Calculated properties

Within r2SCAN+rVV10, Ce-doped m-Hf0.5Zr0.5O2 (P21/c), 6.25 cat% Ce (on a (001) polar-phase template at +1% epitaxial strain, in its own energetically favored orientation, one Hf15Zr15Ce2O64 quasirandom configuration) is found to have a mean BEC of Ce of 5.49 e, a mean BEC of Hf of 5.21 e, a mean BEC of Zr of 5.27 e and a mean BEC of O of -2.63 e.